a-SiO2 with 4.1 surface OH sites per nm², band of the Si-O stretch of OH bonded to Si (mixed with the bend of OH bonded to Si; motion of the slab's own bonds; the higher in wavenumber of 2 such; one mode per cell) at the reacting site before the step O-H* + O-Hf(NEtMe)3* → (O)2Hf(NEtMe)2* + HNEtMe (earlier: Hf(NEtMe)4 binds at O-H and loses NEtMe as HNEtMe), computational cell 1.5 nm² in area by PBEsol (remark: not checked against measurements; one small patch, and a learned potential made the glass) → infrared intensity (per cell, field normal to the surface) 42 km/mol
the reaction Ru(Me-amd)2(CO)2* → Ru(Me-amd)2(CO)* + CO* on Al-terminated RuAl(100) precovered with 14.9 Al per nm², 1.61 nm² cell, Me-amd: N,N'-dimethylacetamidinate by harmonic transition-state theory on rev-vdW-DF2 (remark: this method missed its lab check on clean surfaces' barriers; the saddle has no imaginary mode on a rigid slab; the surface itself rearranges; the layer is metastable; an earlier saddle may be higher; may be too fast, as any rise to the separated fragments isn't counted) → log10 of the reaction probability per collision from the gas (300 °C) 0.0
gas-phase formation of Ta(CH3O)3(OH)2 and CH3OH from Ta(CH3O)4(OH) and H2O by protonolysis by ωB97X-D3(BJ) → Ta-O distance (reacting bond in the first reactant) 1.90 Å, Ta-O Mayer bond order (reacting bond in the first reactant) 1.09, Hirshfeld charge on the Ta in the first reactant 0.87 e, H-O distance (reacting bond in the second reactant) 0.96 Å, H-O Mayer bond order (reacting bond in the second reactant) 1.00
hexagonal lanthanum oxide in #164, (F_{O} + V_{O}) complex, most stable configuration of each charge state by HSE06 (remark: the spin is unsure; not checked against measurements) → transition level above valence band (-2/-3) 5.11 eV, pressure coefficient of the transition level's height above the valence band (-2/-3) 29 meV/GPa, pressure coefficient of the transition level's depth below the conduction band (-2/-3) -24 meV/GPa
AlN(0001), with three F for every four top Al atoms, surface Al atom (bonded to 3 N; 2.1 Å below the adsorbate-free surface's top heavy atom) beside intact adsorbed GaMe3, coverage 1.00 per nm² by r2SCAN on r2SCAN+rVV10 geometries (remark: the slab has an unscreened polarization field; at best metastable, as a reacted form is lower; a bond of the surface opens) → Bader charge of Al (ground state) 2.38 e, Bader charge of Al (with the core hole, counting its charge) 2.59 e
gaseous HfCl3(Me-amd), name: trichloro(N,N'-dimethylacetamidinato)hafnium by binary-encounter-Bethe (BEB) theory on G0W0 levels//ωB97X-D3(BJ) (remark: not checked against measurements) → total electron-impact ionization cross section at 10 eV 0.134 Å², total electron-impact ionization cross section at 12 eV 0.846 Å², total electron-impact ionization cross section at 15 eV 4.42 Å², total electron-impact ionization cross section at 20 eV 11.2 Å², total electron-impact ionization cross section at 30 eV 20.7 Å², total electron-impact ionization cross section at 50 eV 28.2 Å²
bare Ru(0001), band of the C-C stretch of CH3 bonded to C (mixed with the symmetric N-C stretch of CH bonded to two C and N; Ru-N stretch of N bonded to two C and Ru; the 4th highest in wavenumber of 4 such; one mode per cell) at the reacting site after the step SiH3(NiPr2) → SiH3* + NiPr2*, 1.0 nm² cell by PBEsol (remark: such values missed their lab check in r2SCAN+rVV10; the product may have lower forms) → harmonic wavenumber 779 cm-1
molybdenum (Mo) in #229, cleavage along a (100) plane doped with Ta at Mo sites, 2.52 Ta atoms/nm² (1 per 4 primitive surface cells), charge-neutral supercell, cleaved between atomic layers 1.58 Å apart by r2SCAN+rVV10 on r2SCAN geometries (remark: the same calculation in r2SCAN missed its lab check; may be of another magnetic state; r2SCAN probably overstates the clean faces' magnetism) → change in the relaxed work of separation per Ta atom (its segregation energy from the crystal to the new surface, negative if it embrittles) 0.29 eV, relative change in the relaxed work of separation (from the pure crystal's) 1.6 %
amorphous In-Zn oxide (In:Zn = 1:5), O atom (bonded to 4 Zn; 3.09 Å from the defect) at interstitial H (charge -1; as a hydroxyl; nearest metals Zn at 2.4 Å, Zn at 2.6 Å, Zn at 2.7 Å, Zn at 2.9 Å and Zn at 3.0 Å) by HSE06 on r2SCAN geometries (remark: such values missed their lab check; a learned potential made the glass; it may ionize in a larger cell; metals trap two of the electrons, and in HSE06 such forms are almost never as stable as charge +1) → quadrupole coupling C_Q of ¹⁷O -2.21 MHz
wurtzite zinc oxide, (In_{Zn} + V_{O}) complex, spin magnetic moments of 0 and 1 μB in charge states +3 and +2, respectively, metastable in charge state +2 by DD-r2SCAN (remark: one charge is never the lowest (negative U); the pair isn't bound at some charges) → transition level above valence band (+3/+2) 1.42 eV, transition level below conduction band (+3/+2) 1.93 eV
the aqueous cleavage of the Si-Ge bond of Si(GeH3)(SiH3)(OH)-GeH3 (a cluster model of SiGe) by water, 3 further explicit waters, in pure water, direct path with no adduct by ωB97M-V/SMD//B3LYP-D4 (remark: this method missed its lab check; the change with temperature is unreliable; ωB97M-V's barriers for Ge and SiGe are far above those from measured etch rates) → Gibbs energy barrier at 80 °C (largest rise from the reactants or any minimum reached first) 99.7 kJ/mol, log10 of the Eyring rate per bond in s⁻¹ (80 °C, in pure water) -1.9, Gibbs energy barrier at 160 °C (largest rise from the reactants or any minimum reached first) 114.1 kJ/mol, log10 of the Eyring rate per bond in s⁻¹ (160 °C, in pure water) -0.8
Ta-doped α-Ga2O3 (space group R-3c), 1.56% Ta on the Ga sublattice, 6.5×10²⁰ cm⁻³, periodic array of neutral dopants, undoped r2SCAN lattice, site symmetry 1, no SOC by r2SCAN (remark: not checked against measurements; another form is close in energy, and other methods may prefer it) → band velocity relative to the undoped band's (corrected for the array's band folding, at the Fermi surface) 0.98, spectral weight kept by the unfolded band (at the Fermi surface) 98 %, share of the band on Ta (at the Fermi surface) 0.8 %, share of the band on the replaced atom before doping (at the Fermi surface) 0.8 %
Al3InP4 in #215, Sr_{Al} defect, ordered alloy by HSE06 (remark: the host's gap may be too narrow; not checked against measurements) → transition level above valence band (0/-1) 0.65 eV, transition level below conduction band (0/-1) 1.76 eV
monoclinic HfO2 in P21/c, Sc on Hf's site next to a vacancy of O, on the O site with 4 Hf neighbours at a mean 2.20 Å, net spin 0 μB at charge -1 and 1 μB at charge -2 by HISS (remark: the pair isn't bound at some charges; this method missed its lab check) → transition level above valence band (-1/-2) 6.33 eV, transition level below conduction band (-1/-2) 0.25 eV
zinc-blende GaAs in F-43m, Ga on As's site next to S on As's site, charge +1, spin 1, about Cs symmetry, nucleus: S with 4 Ga at 2.44 to 2.50 Å, part of the defect, 4.03 Å from the atom with the most spin by PBEsol on HSE06 geometries (remark: the ground state is unsure; the isotropic part lacks core polarization) → isotropic ³³S hyperfine coupling a -0.43 MHz, axial ³³S hyperfine coupling b (A∥ = a + 2b) 0.29 MHz
the gas-phase protolysis Sn(CH3)3(NH2) + NH3 → Sn(CH3)2(NH2)2 + CH4 by ωB97X-D3(BJ) → reaction entropy at 298 K and 1 bar -15.3 J/(mol K), zero-point contribution to the reaction enthalpy -0.8 kJ/mol
reaction of HF with H3O⁺ in water that breaks the Si-O bond of Si(OH)3-OSi(CH3)3 (cluster model of a silylated oxide or low-k film), with 3 extra water molecules treated explicitly, 1 mol L⁻¹ preassembled etchant, via an associative pathway by ωB97M-V/SMD//B3LYP-D4 (remark: this method missed its lab check) → electronic energy of the third intermediate relative to the separated reactants (adduct) -55.1 kJ/mol, electronic energy of the fourth transition state relative to the separated reactants (Si-O breaks) -42.1 kJ/mol, electronic energy of the product complex relative to the separated reactants -62.2 kJ/mol
wurtzite gallium nitride in #186, O_{i} defect, charge -2, C3v symmetry, local vibrational mode: the 3rd highest of 3 found about its light atoms, degenerate, in a phonon gap by RPBE at r2SCAN's lattice (remark: its lab check passed, but had no case like this) → harmonic wavenumber 410 cm-1
orthorhombic lead zirconate, Na_{Pb} defect, at the 4h position with 8 O nearest neighbours, average bond length 2.73 Å by HSE06 (remark: this charge state isn't settled) → distance from the Na atom to its nearest neighbour, O (charge +3) 2.49 Å, displacement of the Na atom from the lattice site (charge +3) 0.19 Å, distance from the Na atom to its nearest neighbour, O (charge -1) 2.52 Å, displacement of the Na atom from the lattice site (charge -1) 0.09 Å
a Si dangling bond (backed by two Si and one O) with added O near the interface of HfO2/SiO2 on Si(001), 0.6 Å into the Si from interface 1, the upper (001) face of Si against SiO2 by HSE06 (remark: one site in one model; shallow levels aren't counted; a lower structure may be missing; the passivant also bonds to other atoms; the defect moves or rebonds away from this site) → stable charge with the Fermi level at the VBM of Si 1 e, stable charge with the Fermi level at the CBM of Si -1 e
second intermediate in the aqueous cleavage of the Ge-Ge bond of GeH(OH)2-GeH3 (a cluster model of germanium) by OH⁻ with N(CH3)4⁺, 3 further explicit waters, etchant at 1 mol/L, its parts already together, associative path; at this point: with the bond broken and a new group on the center by ωB97M-V/SMD//B3LYP-D4 → intrinsic atomic orbital charge on the central Ge 1.49 e, intrinsic atomic orbital charge on the leaving Ge -0.41 e
lone Ni adatom at a step of Pt(100) whose edge runs along a close-packed row by r2SCAN+rVV10 → energy at the step's foot relative to the terrace -0.219 eV
SiHCl3 on Ni-terminated δ-Ni2Si(100) (b < a < c setting) with 2.9 PF3 nm⁻² preadsorbed, slab area 1.05 × 10⁻¹⁴ cm² per cell by optB88-vdW//rev-vdW-DF2 (remark: the same calculation in rev-vdW-DF2 missed its lab check on clean surfaces; the layer rearranges into a higher form than its reference, and a lower one may exist; an adsorbed state may be short-lived; it may split as it lands) → adsorption energy (negative if bound) -1.31 eV, change in adsorption energy from the clean surface (positive if weaker) 0.21 eV
bare Ta(110), band of the bend of CH bonded to two C and two Ta (mixed with the C-C stretch of CH bonded to two C and Ta; the 5th highest in wavenumber of 9 such; 2 modes per cell) at the reacting site after the step RuCp2 → Ru(C5H5)* + C5H5*, 1.2 nm² cell by PBEsol (remark: not checked against measurements; the product may have lower forms) → infrared intensity (per cell, field normal to the surface) 1.7 km/mol
C_O with added H near the a-Al2O3/a-InGaZnO4 interface, a-InGaZnO4 side of interface 1, d = 6.9 Å by HSE06 (remark: one site in one model; includes a wider rearrangement of the stack; an unsure charge correction; the passivant doesn't stay bonded at the defect; its depth differs with its charge; not checked against measurements) → binding energy (positive if bound) relative to a free H atom (Fermi level at the VBM of amorphous InGaZnO4) 5.57 eV, binding energy (positive if bound) relative to a free H atom (Fermi level at mid-gap of amorphous InGaZnO4) 4.26 eV, binding energy (positive if bound) relative to a free H atom (Fermi level at the CBM of amorphous InGaZnO4) 2.95 eV
Ga-Zn-O in the amorphous phase (Ga:Zn at. ratio 1:1), O atom (bonded to 1 Ga and 3 Zn; to 4 Zn without the defect; 2.68 Å from the defect) at an O vacancy with one H 2.2 Å away (charge -1; as H on metal; the missing O was bonded to 1 Ga and 3 Zn; the metals nearest to the vacant site are Ga at 1.5 Å, Zn at 1.7 Å, Zn at 1.8 Å, Zn at 2.0 Å and Ga at 3.3 Å) by r2SCAN (remark: not checked against measurements; a learned potential made the glass; metals trap two of the electrons; without the cell's charged background, about 0.2 eV higher per unit of positive charge; with the core hole its sign may differ) → initial-state O 1s binding-energy shift (relative to its element's mean in the defect-free film) -0.28 eV, initial-state O 1s binding-energy shift (relative to the same atom without the defect) -0.07 eV
Ga-Zn-O in the amorphous phase (Ga:Zn at. ratio 5:1), Ga atom (bonded to 4 O; to 5 O without the defect; 3.63 Å from the defect) at an O vacancy holding one H (charge +1; as H on metal; the missing O was bonded to 3 Ga and 1 Zn; nearest metals Ga at 1.7 Å, Ga at 2.1 Å, Ga at 2.3 Å, Zn at 2.8 Å and Ga at 3.5 Å) by r2SCAN (remark: not checked against measurements; a learned potential made the glass; without the cell's charged background, about 0.2 eV higher per unit of positive charge; with the core hole its sign may differ) → initial-state Ga 1s binding-energy shift (relative to its element's mean in the defect-free film) 0.24 eV, initial-state Ga 1s binding-energy shift (relative to the same atom without the defect) 0.12 eV
the reaction SiH3CH3* → CH3* + SiH3* on Si-terminated NbSi2(10-12) precovered with 5.2 I per nm², 1.53 nm² cell by harmonic transition-state theory on r2SCAN+rVV10//rev-vdW-DF2 (remark: the same calculation in rev-vdW-DF2 missed its lab check on clean surfaces' barriers; the surface itself rearranges; an adsorbed state may be short-lived; the layer rearranges into a higher form than its reference, and a lower one may exist; a lower path, on which other bonds change too, may exist) → log10 of the forward rate constant in s⁻¹ (200 °C) -10.0, log10 of the forward rate constant in s⁻¹ (300 °C) -6.5, log10 of the forward rate constant in s⁻¹ (400 °C) -4.1
In-Ga-O in the amorphous phase (In:Ga at. ratio 1:5), In atom (bonded to 6 O; 2.40 Å from the defect) at interstitial H (charge +1; as a hydroxyl; nearest metals Ga at 2.3 Å, In at 2.4 Å, Ga at 2.5 Å, In at 2.7 Å and Ga at 2.8 Å) by r2SCAN (remark: not checked against measurements; a learned potential made the glass; without the cell's charged background, about 0.2 eV higher per unit of positive charge; with the core hole its sign may differ) → initial-state In 1s binding-energy shift (relative to its element's mean in the defect-free film) 0.32 eV, initial-state In 1s binding-energy shift (relative to the same atom without the defect) 0.25 eV
clean Cu(111), band of the symmetric Mo-Cl stretch of Cl bonded to Cu and Mo (one mode per cell) at the reacting site after the step MoO2Cl2 → MoOCl2* + O*, computational cell 0.9 nm² in area by rev-vdW-DF2 (remark: the product may have lower forms) → mean length of the stretching bonds 2.313 Å
beta-Si3N4 in P63/m, C on Si's site next to a vacancy of N, on the N site with 3 Si neighbours at a mean 1.74 Å, net spin 0 μB at charge -1 and 1 μB at charge -2, in a metastable form at charge -2 by HISS (remark: such barriers missed their lab check, and real ones can be far lower) → classical capture barrier from the configuration-coordinate curves (electron capture at charge -1) 0.05 eV, Marcus capture barrier (electron capture at charge -1) 0.06 eV
NiF2 in its bulk form in P42/mnm, etch reaction NiF2(s) + TMEDA(g) → NiF2(TMEDA)(g) (TMEDA = tetramethylethylenediamine) by RPBE//r2SCAN+rVV10 (remark: only r2SCAN+rVV10 has a lab check's verdict; another spin state is close in energy) → overall reaction energy per atom removed 0.31 eV